Relaxed structures from a DFT study of W substituting for Ni at the Σ5 (210)[001] symmetric tilt grain boundary in fluorite NiSi2

They can include metastable forms and reference structures, such as a clean host or a free molecule. Learned potentials proposed many of the starting structures, and made any amorphous part.

A periodic cell (Ni83Si168W), relaxed in r2SCAN with the first 42 atoms held:
252
Lattice="10.7722 0 0 5.3861 12.0437 0 0 0 25.7388" pbc="T T T"
Si 12.147 4.046 0.102
Si 4.014 4.057 0.12
Ni 2.696 5.966 0.09
Si 9.455 10.068 0.102
Si 12.093 10.079 0.12
Ni 10.775 11.988 0.09
Si 9.263 4.115 0.163
Si 6.57 10.136 0.163
Si 6.797 3.93 0.279
Si 14.876 9.952 0.279
Ni 10.621 0.058 0.409
Ni 7.928 6.08 0.409
Si 1.195 1.73 1.262
Si 4.316 1.717 1.298
Si 9.155 1.817 1.287
Si 12.395 7.739 1.298
Si 6.462 7.84 1.287
Si 9.274 7.751 1.262
Ni 6.696 1.787 1.36
Ni 4.003 7.809 1.36
Ni 10.716 3.628 1.915
Ni 8.023 9.65 1.915
Ni 5.268 3.761 1.99
Ni 13.347 9.783 1.99
Si 3.988 5.501 23.761
Si 6.817 5.533 23.784
Si 9.336 5.643 23.813
Si 12.13 5.596 23.805
Si 12.068 11.523 23.761
Si 9.437 11.618 23.805
Si 14.896 11.555 23.784
Si 6.643 11.665 23.813
Ni 5.478 3.757 24.126
Ni 10.667 3.772 24.136
Ni 7.974 9.794 24.136
Ni 13.557 9.779 24.126
Si 9.615 1.795 24.716
Si 6.922 7.817 24.716
Si 6.573 1.77 24.83
Si 3.88 7.792 24.83
Si 2.765 2.062 25.245
Si 10.844 8.084 25.245
Si 12.138 5.445 2.311
Si 3.983 5.639 2.297
Si 9.445 11.468 2.303
Si 12.065 11.666 2.288
Si 6.72 5.473 2.423
Si 9.373 5.474 2.357
Si 6.681 11.497 2.353
Si 14.798 11.498 2.419
Ni 2.698 1.213 3.009
Ni 10.781 7.234 3.011
Ni 8.155 1.224 3.219
Ni 5.458 7.242 3.219
Si 6.717 3 3.589
Si 12.114 3.014 3.65
Si 9.423 9.034 3.643
Si 14.795 9.019 3.595
Si 4.002 3.039 3.684
Si 9.456 3.021 3.738
Si 6.761 9.04 3.731
Si 12.087 9.054 3.69
Ni 10.736 10.897 4.14
Ni 8.105 4.842 4.199
Ni 2.651 4.87 4.16
Ni 5.413 10.866 4.185
Si 1.381 0.595 4.831
Si 4.022 0.616 4.824
Si 9.466 6.612 4.831
Si 12.101 6.637 4.833
Si 6.728 0.593 4.867
Si 9.479 0.589 4.891
Si 4.032 6.609 4.873
Si 6.771 6.604 4.897
Ni 5.37 2.4 5.462
Ni 10.843 2.389 5.507
Ni 8.146 8.402 5.494
Ni 13.455 8.413 5.486
Si 4.02 4.222 6.004
Si 6.739 4.194 5.991
Si 9.461 4.211 6.007
Si 12.148 4.229 6.024
Si 6.765 10.227 5.992
Si 14.829 10.216 5.98
Si 9.455 10.253 5.99
Si 12.112 10.252 5.977
Ni 10.794 6.006 6.641
Ni 8.093 12.019 6.627
Ni 13.488 12.004 6.648
Ni 5.384 5.974 6.661
Si 6.753 1.776 7.228
Si 6.751 7.768 7.241
Si 9.459 1.747 7.259
Si 1.386 1.772 7.292
Si 4.047 1.782 7.258
Si 4.043 7.779 7.274
Si 9.46 7.793 7.266
Si 12.141 7.798 7.293
Ni 5.422 9.6 7.732
Ni 2.701 3.597 7.808
Ni 8.111 3.583 7.751
Ni 10.788 9.644 7.763
Si 6.746 5.355 8.447
Si 9.435 5.388 8.416
Si 6.76 11.405 8.421
Si 9.432 11.422 8.423
Si 12.174 11.378 8.448
Si 14.852 11.365 8.432
Si 4.083 5.351 8.499
Si 12.121 5.376 8.453
Ni 5.419 1.148 8.99
Ni 8.082 7.154 9.03
Ni 10.809 1.126 9.054
Ni 13.488 7.133 9.08
Si 9.479 2.943 9.538
Si 6.756 8.976 9.539
Si 9.408 9.011 9.543
Si 4.075 2.989 9.637
Si 6.782 2.962 9.623
Si 4.094 8.951 9.609
Si 12.122 8.994 9.619
Si 1.395 2.99 9.7
Ni 5.461 4.756 10.239
Ni 10.723 4.798 10.222
Ni 13.54 10.722 10.194
Ni 8.067 10.798 10.223
Si 6.818 0.475 10.734
Si 4.176 0.49 10.843
Si 1.394 0.598 10.892
Si 9.297 6.518 10.929
Si 12.172 6.596 10.894
Si 9.59 0.323 10.953
Si 6.805 6.441 10.96
Si 4.057 6.472 10.963
Ni 8.202 2.225 11.243
Ni 10.66 8.269 11.238
Ni 5.483 8.328 11.27
W 2.811 2.444 11.752
Si 9.177 4.23 11.846
Si 6.414 10.365 11.833
Si 9.54 10.229 11.894
Si 12.139 4.45 11.979
Si 5.123 3.73 12.224
Si 13.155 10.139 12.345
Ni 11.146 11.71 12.559
Si 6.724 1.869 12.992
Si 6.876 7.974 13.035
Si 4 8.081 12.954
Si 12.105 8.079 12.998
Si 9.452 1.791 13.064
Ni 13.454 6.23 13.101
Si 9.325 8.12 13.135
Si 4.397 1.321 13.227
Ni 8.132 5.934 13.223
Si 0.984 2.015 13.291
Ni 5.405 11.894 13.474
Si 6.757 4.228 14.036
Si 9.781 4.086 14.109
Si 3.767 4.317 14.074
Si 7.012 10.229 14.141
Si 14.795 10.258 14.143
Ni 12.18 4.208 14.202
Ni 9.466 10.381 14.177
Si 11.798 10.329 14.326
Ni 2.827 2.237 14.706
Ni 8.093 2.369 14.812
Ni 5.43 8.414 14.791
Ni 10.801 8.289 14.867
Si 4.013 6.601 15.148
Si 12.144 6.435 15.158
Si 6.763 6.534 15.186
Si 9.383 6.518 15.243
Si 1.337 0.528 15.32
Si 9.421 0.504 15.317
Si 4.058 0.388 15.399
Si 6.748 0.555 15.357
Ni 5.349 4.792 15.85
Ni 13.434 10.77 15.974
Ni 10.698 4.8 16.058
Ni 8.011 10.804 16.11
Si 1.367 3.008 16.407
Si 4.043 2.963 16.499
Si 6.715 3.026 16.527
Si 4.044 8.994 16.533
Si 9.411 9.021 16.507
Si 9.393 3.003 16.595
Si 6.694 9.014 16.601
Si 12.106 8.953 16.59
Ni 13.489 7.143 17.01
Ni 5.407 1.17 17.118
Ni 10.754 1.182 17.089
Ni 8.03 7.174 17.056
Si 4.045 5.386 17.676
Si 6.675 5.409 17.679
Si 12.113 5.413 17.727
Si 14.787 11.438 17.741
Si 9.386 5.431 17.75
Si 6.683 11.444 17.792
Si 9.424 11.434 17.802
Si 12.112 11.419 17.765
Ni 2.692 3.604 18.312
Ni 8.02 3.636 18.371
Ni 5.328 9.64 18.387
Ni 10.76 9.632 18.386
Si 1.329 1.821 18.882
Si 4.036 1.806 18.904
Si 6.711 1.81 18.916
Si 9.401 1.822 18.888
Si 4.003 7.798 18.864
Si 6.702 7.817 18.874
Si 9.391 7.827 18.864
Si 12.13 7.801 18.864
Ni 8.064 0.027 19.527
Ni 5.355 6.028 19.494
Ni 10.767 6.063 19.529
Ni 2.683 0.039 19.557
Si 4.011 4.233 20.137
Si 6.7 4.258 20.141
Si 9.406 4.281 20.116
Si 12.113 4.253 20.125
Si 6.712 10.29 20.131
Si 9.411 10.268 20.173
Si 12.097 10.263 20.173
Si 14.782 10.277 20.15
Ni 10.742 2.45 20.641
Ni 8.042 8.45 20.633
Ni 13.45 8.431 20.642
Ni 5.367 2.424 20.674
Si 6.723 0.643 21.322
Si 1.339 0.697 21.344
Si 9.402 0.657 21.31
Si 4.033 6.655 21.303
Si 6.694 6.666 21.293
Si 9.428 6.708 21.333
Si 4.004 0.672 21.375
Si 12.078 6.688 21.363
Ni 2.674 4.895 21.931
Ni 8.07 4.921 21.902
Ni 5.378 10.94 21.909
Ni 10.755 10.921 21.953
Si 6.745 3.057 22.437
Si 9.393 3.097 22.416
Si 6.7 9.111 22.415
Si 14.819 9.071 22.428
Si 4.035 3.054 22.521
Si 12.077 3.086 22.51
Si 9.383 9.099 22.512
Si 12.12 9.066 22.513
Ni 2.653 1.309 23.136
Ni 8.07 1.267 23.117
Ni 5.374 7.285 23.111
Ni 10.733 7.328 23.135

A periodic cell (Ni83Si168W), relaxed in r2SCAN with the first 42 atoms held:
252
Lattice="10.7722 0 0 5.3861 12.0437 0 0 0 25.7388" pbc="T T T"
Si 12.147 4.046 0.102
Si 4.014 4.057 0.12
Ni 2.696 5.966 0.09
Si 9.455 10.068 0.102
Si 12.093 10.079 0.12
Ni 10.775 11.988 0.09
Si 9.263 4.115 0.163
Si 6.57 10.136 0.163
Si 6.797 3.93 0.279
Si 14.876 9.952 0.279
Ni 10.621 0.058 0.409
Ni 7.928 6.08 0.409
Si 1.195 1.73 1.262
Si 4.316 1.717 1.298
Si 9.155 1.817 1.287
Si 12.395 7.739 1.298
Si 6.462 7.84 1.287
Si 9.274 7.751 1.262
Ni 6.696 1.787 1.36
Ni 4.003 7.809 1.36
Ni 10.716 3.628 1.915
Ni 8.023 9.65 1.915
Ni 5.268 3.761 1.99
Ni 13.347 9.783 1.99
Si 3.988 5.501 23.761
Si 6.817 5.533 23.784
Si 9.336 5.643 23.813
Si 12.13 5.596 23.805
Si 12.068 11.523 23.761
Si 9.437 11.618 23.805
Si 14.896 11.555 23.784
Si 6.643 11.665 23.813
Ni 5.478 3.757 24.126
Ni 10.667 3.772 24.136
Ni 7.974 9.794 24.136
Ni 13.557 9.779 24.126
Si 9.615 1.795 24.716
Si 6.922 7.817 24.716
Si 6.573 1.77 24.83
Si 3.88 7.792 24.83
Si 2.765 2.062 25.245
Si 10.844 8.084 25.245
Si 12.135 5.446 2.298
Si 3.977 5.639 2.292
Si 6.68 11.498 2.345
Si 9.441 11.467 2.308
Si 12.062 11.665 2.291
Si 6.713 5.476 2.418
Si 9.368 5.473 2.359
Si 14.79 11.505 2.407
Ni 2.7 1.213 3.012
Ni 10.78 7.233 3.008
Ni 8.146 1.224 3.22
Ni 5.448 7.241 3.217
Si 6.708 2.997 3.598
Si 12.104 3.008 3.648
Si 9.426 9.04 3.626
Si 14.79 9.02 3.594
Si 4.003 3.038 3.692
Si 9.445 3.021 3.735
Si 6.742 9.052 3.708
Si 12.081 9.059 3.688
Ni 2.635 4.869 4.142
Ni 10.733 10.898 4.146
Ni 8.085 4.841 4.191
Ni 5.399 10.881 4.163
Si 1.379 0.594 4.828
Si 4.022 0.62 4.831
Si 9.447 6.612 4.816
Si 12.089 6.634 4.833
Si 6.72 0.593 4.873
Si 9.457 0.587 4.901
Si 4.013 6.606 4.867
Si 6.758 6.603 4.892
Ni 8.138 8.419 5.444
Ni 5.375 2.396 5.486
Ni 10.828 2.382 5.506
Ni 13.446 8.413 5.483
Si 4.008 4.22 5.977
Si 6.732 4.203 6.009
Si 9.432 4.2 5.996
Si 12.133 4.228 6.004
Si 6.755 10.242 5.958
Si 9.449 10.247 5.992
Si 14.803 10.236 5.957
Si 12.103 10.251 5.986
Ni 10.751 5.997 6.631
Ni 8.096 12.018 6.635
Ni 5.35 5.971 6.653
Ni 13.455 12.006 6.669
Si 6.707 7.787 7.161
Si 9.431 7.808 7.226
Si 9.436 1.746 7.262
Si 1.367 1.759 7.277
Si 4.069 1.765 7.291
Si 6.737 1.774 7.277
Si 4.019 7.787 7.283
Si 12.115 7.783 7.277
Ni 5.399 9.653 7.683
Ni 2.714 3.583 7.771
Ni 8.105 3.589 7.76
Ni 10.789 9.632 7.772
Si 12.099 5.348 8.402
Si 9.411 5.388 8.424
Si 6.762 11.423 8.419
Si 9.455 11.432 8.431
Si 4.064 5.34 8.494
Si 6.696 5.37 8.472
Si 14.793 11.338 8.467
Si 12.164 11.372 8.501
Ni 8.012 7.192 8.936
Ni 5.428 1.14 9.087
Ni 10.764 1.089 9.054
Ni 13.417 7.105 9.066
Si 6.823 9.095 9.387
Si 9.413 9.007 9.538
Si 1.339 2.948 9.567
Si 9.449 2.932 9.556
Si 6.783 2.964 9.634
Si 4.102 8.912 9.61
Si 12.105 8.975 9.647
Si 4.053 2.989 9.654
Ni 10.799 4.74 10.241
Ni 8.129 10.833 10.237
Ni 5.445 4.757 10.325
Ni 13.506 10.697 10.271
Si 9.357 6.538 10.678
Si 4.132 0.514 10.908
Si 12.097 6.543 10.885
Si 9.517 0.347 10.963
Si 1.25 0.441 10.954
Si 6.732 0.399 10.952
Si 3.802 6.245 10.988
W 5.817 7.695 11.055
Ni 2.612 2.24 11.259
Ni 8.183 2.222 11.28
Ni 10.628 8.27 11.268
Si 7.199 5.707 11.594
Si 9.147 4.308 11.826
Si 6.629 10.047 11.808
Si 12.352 4.252 11.954
Si 9.554 10.245 11.986
Si 5.266 3.881 12.409
Si 13.424 9.876 12.355
Si 4.152 7.929 12.922
Ni 5.404 0.025 12.995
Si 4.048 1.899 13.004
Si 6.706 1.949 12.986
Si 9.593 1.877 13.033
Si 12.127 7.94 12.989
Si 1.277 2.061 13.138
Ni 13.455 6.061 13.079
Si 6.978 7.795 13.165
Si 9.418 8.06 13.223
Ni 5.544 11.916 13.213
Ni 8.249 5.881 13.716
Si 7.04 10.173 14.133
Si 14.971 10.254 14.128
Si 9.752 4.146 14.169
Si 6.834 4.215 14.223
Ni 12.141 4.184 14.216
Si 3.76 4.269 14.21
Ni 9.495 10.221 14.25
Si 11.897 10.29 14.162
Ni 8.153 2.347 14.795
Ni 5.471 8.412 14.836
Ni 2.801 2.215 14.865
Ni 10.943 8.273 14.9
Si 4.106 0.35 15.175
Si 6.725 0.541 15.176
Si 9.507 0.501 15.203
Si 12.195 6.37 15.19
Si 4.037 6.594 15.174
Si 1.355 0.49 15.263
Si 6.764 6.554 15.378
Si 9.536 6.563 15.456
Ni 5.35 4.777 15.934
Ni 13.484 10.813 15.887
Ni 10.768 4.752 16.143
Ni 8.019 10.797 16.087
Si 1.39 2.973 16.496
Si 6.751 2.982 16.533
Si 4.063 9.017 16.537
Si 9.458 9.027 16.484
Si 4.059 2.95 16.581
Si 9.42 2.977 16.608
Si 6.738 9.004 16.641
Si 12.188 9.003 16.59
Ni 5.436 1.126 17.015
Ni 13.527 7.153 17.035
Ni 10.764 1.14 17.056
Ni 8.084 7.194 17.162
Si 4.051 5.383 17.741
Si 6.708 5.411 17.735
Si 9.441 11.439 17.749
Si 12.15 11.414 17.703
Si 14.789 11.431 17.711
Si 9.417 5.412 17.796
Si 12.168 5.414 17.784
Si 6.713 11.437 17.773
Ni 2.717 3.597 18.387
Ni 8.031 3.618 18.376
Ni 5.339 9.645 18.391
Ni 10.796 9.643 18.365
Si 1.34 1.804 18.87
Si 4.073 1.774 18.868
Si 6.714 1.777 18.875
Si 9.414 1.793 18.871
Si 4.027 7.804 18.888
Si 6.715 7.834 18.925
Si 12.147 7.809 18.868
Si 9.442 7.851 18.92
Ni 2.704 0.035 19.543
Ni 8.068 0.011 19.511
Ni 5.377 6.033 19.529
Ni 10.794 6.06 19.556
Si 6.717 4.247 20.149
Si 9.419 4.273 20.127
Si 6.728 10.296 20.132
Si 14.788 10.275 20.147
Si 4.032 4.234 20.177
Si 12.127 4.246 20.162
Si 9.435 10.276 20.156
Si 12.107 10.264 20.171
Ni 5.385 2.403 20.649
Ni 10.747 2.432 20.626
Ni 13.457 8.432 20.652
Ni 8.063 8.471 20.662
Si 6.737 0.631 21.313
Si 1.354 0.689 21.335
Si 9.401 0.65 21.302
Si 4.035 6.654 21.319
Si 6.718 6.675 21.312
Si 9.436 6.712 21.343
Si 4.01 0.666 21.372
Si 12.095 6.688 21.382
Ni 8.081 4.917 21.907
Ni 5.381 10.943 21.906
Ni 2.682 4.891 21.956
Ni 10.761 10.92 21.954
Si 6.748 3.051 22.432
Si 9.401 3.087 22.412
Si 6.703 9.118 22.423
Si 14.825 9.075 22.432
Si 4.048 3.041 22.514
Si 12.078 3.078 22.511
Si 9.392 9.108 22.525
Si 12.123 9.068 22.515
Ni 2.655 1.307 23.136
Ni 8.072 1.265 23.113
Ni 5.377 7.288 23.114
Ni 10.737 7.33 23.139

A periodic cell (Ni83Si168W), relaxed in r2SCAN with the first 42 atoms held:
252
Lattice="10.7722 0 0 5.3861 12.0437 0 0 0 25.7388" pbc="T T T"
Si 12.147 4.046 0.102
Si 4.014 4.057 0.12
Ni 2.696 5.966 0.09
Si 9.455 10.068 0.102
Si 12.093 10.079 0.12
Ni 10.775 11.988 0.09
Si 9.263 4.115 0.163
Si 6.57 10.136 0.163
Si 6.797 3.93 0.279
Si 14.876 9.952 0.279
Ni 10.621 0.058 0.409
Ni 7.928 6.08 0.409
Si 1.195 1.73 1.262
Si 4.316 1.717 1.298
Si 9.155 1.817 1.287
Si 12.395 7.739 1.298
Si 6.462 7.84 1.287
Si 9.274 7.751 1.262
Ni 6.696 1.787 1.36
Ni 4.003 7.809 1.36
Ni 10.716 3.628 1.915
Ni 8.023 9.65 1.915
Ni 5.268 3.761 1.99
Ni 13.347 9.783 1.99
Si 3.988 5.501 23.761
Si 6.817 5.533 23.784
Si 9.336 5.643 23.813
Si 12.13 5.596 23.805
Si 12.068 11.523 23.761
Si 9.437 11.618 23.805
Si 14.896 11.555 23.784
Si 6.643 11.665 23.813
Ni 5.478 3.757 24.126
Ni 10.667 3.772 24.136
Ni 7.974 9.794 24.136
Ni 13.557 9.779 24.126
Si 9.615 1.795 24.716
Si 6.922 7.817 24.716
Si 6.573 1.77 24.83
Si 3.88 7.792 24.83
Si 2.765 2.062 25.245
Si 10.844 8.084 25.245
Si 12.139 5.444 2.305
Si 3.985 5.642 2.288
Si 9.444 11.468 2.302
Si 12.064 11.664 2.29
Si 6.718 5.475 2.422
Si 9.37 5.472 2.358
Si 6.677 11.494 2.359
Si 14.799 11.495 2.424
Ni 2.696 1.211 3.012
Ni 10.778 7.231 3.01
Ni 8.153 1.22 3.221
Ni 5.457 7.238 3.228
Si 6.716 2.995 3.595
Si 12.111 3.012 3.645
Si 9.418 9.03 3.644
Si 14.794 9.016 3.595
Si 4.006 3.029 3.689
Si 9.45 3.021 3.734
Si 6.758 9.04 3.735
Si 12.086 9.051 3.688
Ni 2.657 4.869 4.143
Ni 10.733 10.889 4.136
Ni 8.098 4.843 4.198
Ni 5.407 10.862 4.201
Si 1.38 0.59 4.831
Si 4.023 0.608 4.823
Si 9.461 6.611 4.83
Si 12.103 6.632 4.826
Si 6.726 0.578 4.868
Si 9.463 0.58 4.901
Si 4.035 6.601 4.886
Si 6.766 6.598 4.913
Ni 5.377 2.379 5.474
Ni 10.833 2.389 5.501
Ni 8.14 8.403 5.499
Ni 13.455 8.407 5.479
Si 4.034 4.218 5.98
Si 6.732 4.188 5.992
Si 9.445 4.204 6.008
Si 12.155 4.224 6.002
Si 6.759 10.221 6.009
Si 9.454 10.246 5.991
Si 12.103 10.24 5.976
Si 14.82 10.206 5.998
Ni 10.793 5.992 6.633
Ni 8.101 12.016 6.628
Ni 5.384 5.961 6.695
Ni 13.461 11.985 6.663
Si 9.431 1.737 7.237
Si 1.387 1.762 7.257
Si 4.067 1.766 7.284
Si 6.73 1.751 7.271
Si 4.041 7.778 7.274
Si 6.752 7.753 7.252
Si 9.454 7.777 7.265
Si 12.141 7.791 7.281
Ni 2.735 3.602 7.768
Ni 8.082 3.575 7.754
Ni 5.414 9.59 7.762
Ni 10.789 9.62 7.756
Si 9.437 5.359 8.408
Si 12.15 5.38 8.414
Si 6.756 11.385 8.413
Si 9.438 11.402 8.425
Si 4.086 5.344 8.542
Si 6.722 5.319 8.51
Si 14.812 11.345 8.457
Si 12.154 11.368 8.492
Ni 10.778 1.099 9.008
Ni 8.088 7.114 9.036
Ni 5.406 1.116 9.073
Ni 13.486 7.147 9.072
Si 9.454 2.923 9.506
Si 1.347 2.957 9.526
Si 6.76 8.936 9.548
Si 9.405 8.998 9.538
Si 12.13 9.006 9.618
Si 6.758 2.94 9.657
Si 4.061 2.981 9.653
Si 4.089 8.952 9.652
Ni 10.794 4.75 10.173
Ni 8.088 10.785 10.214
Ni 5.427 4.721 10.347
Ni 13.511 10.737 10.253
Si 6.727 0.435 10.936
Si 9.536 0.361 10.934
Si 1.283 0.495 10.869
Si 4.093 0.544 10.892
Si 9.412 6.534 10.87
Si 12.126 6.575 10.857
Si 6.861 6.389 10.988
Si 4.015 6.455 10.951
Ni 8.2 2.228 11.229
Ni 2.607 2.266 11.228
Ni 10.687 8.358 11.232
Ni 5.501 8.248 11.288
Si 9.332 4.17 11.793
Si 6.563 10.234 11.815
Si 12.253 4.236 11.904
Si 9.593 10.323 11.946
Si 13.363 10.003 12.366
Si 5.323 4.051 12.583
Ni 13.346 6.088 12.85
Ni 5.385 0.13 12.96
Si 9.609 1.9 12.978
Si 4.02 2.012 13.008
Si 6.747 2.016 12.973
Ni 8.361 5.956 12.965
Si 6.956 7.941 13.034
Si 3.969 8.014 12.972
Si 12.096 8.018 12.983
Si 1.267 2.089 13.092
Si 9.382 8.163 13.123
Ni 5.544 11.991 13.066
Si 9.694 4.229 14.138
Si 7.174 4.332 14.085
Si 7.024 10.301 14.116
Si 14.965 10.387 14.078
Si 3.524 4.324 14.175
Ni 12.062 4.251 14.184
Ni 9.468 10.316 14.212
Si 11.829 10.364 14.166
Ni 5.471 8.579 14.739
Ni 2.683 2.221 14.844
Ni 8.254 2.348 14.751
Ni 10.862 8.316 14.862
Si 12.168 6.433 15.136
Si 3.99 6.765 15.148
Si 4.087 0.436 15.16
Si 9.513 0.53 15.211
Si 6.724 0.621 15.167
Si 6.818 6.737 15.217
Si 1.299 0.513 15.257
Si 9.404 6.598 15.251
W 5.391 4.813 15.676
Ni 13.451 10.851 15.867
Ni 10.681 4.843 16.082
Ni 8.011 10.847 16.08
Si 6.806 2.948 16.511
Si 12.109 3.047 16.483
Si 9.458 9.095 16.489
Si 14.818 9.056 16.491
Si 4.01 2.924 16.552
Si 9.411 3.015 16.619
Si 6.715 9.044 16.598
Si 12.123 9.056 16.567
Ni 5.425 1.106 17.025
Ni 13.462 7.234 17.019
Ni 10.746 1.172 17.077
Ni 8.098 7.257 17.091
Si 4.047 5.42 17.7
Si 6.706 5.438 17.714
Si 12.133 5.456 17.73
Si 12.141 11.424 17.709
Si 14.763 11.458 17.704
Si 9.371 5.454 17.776
Si 6.706 11.47 17.773
Si 9.428 11.453 17.754
Ni 2.654 3.63 18.377
Ni 8.066 3.621 18.407
Ni 5.326 9.665 18.36
Ni 10.784 9.672 18.388
Si 4.051 1.813 18.837
Si 1.32 1.827 18.88
Si 6.705 1.806 18.856
Si 9.417 1.807 18.896
Si 4.012 7.814 18.853
Si 6.701 7.834 18.871
Si 12.123 7.833 18.862
Si 9.434 7.865 18.88
Ni 8.059 0.032 19.514
Ni 2.694 0.063 19.544
Ni 5.362 6.061 19.535
Ni 10.777 6.072 19.543
Si 4.014 4.256 20.136
Si 6.702 4.267 20.116
Si 9.43 4.282 20.134
Si 6.716 10.308 20.112
Si 14.784 10.283 20.133
Si 12.103 4.261 20.16
Si 9.42 10.295 20.155
Si 12.105 10.277 20.17
Ni 5.368 2.423 20.632
Ni 13.457 8.441 20.64
Ni 8.048 8.474 20.627
Ni 10.747 2.433 20.657
Si 6.722 0.647 21.305
Si 1.352 0.692 21.343
Si 9.396 0.654 21.305
Si 4.035 6.667 21.319
Si 6.703 6.687 21.308
Si 9.424 6.721 21.33
Si 4.007 0.678 21.366
Si 12.089 6.695 21.363
Ni 2.68 4.902 21.947
Ni 8.068 4.926 21.896
Ni 5.379 10.939 21.899
Ni 10.755 10.926 21.954
Si 6.738 3.059 22.417
Si 9.388 3.096 22.417
Si 6.701 9.114 22.413
Si 14.823 9.073 22.427
Si 4.043 3.052 22.501
Si 12.084 3.085 22.514
Si 9.385 9.108 22.509
Si 12.121 9.072 22.508
Ni 2.659 1.308 23.139
Ni 8.063 1.267 23.113
Ni 5.376 7.29 23.126
Ni 10.733 7.331 23.132
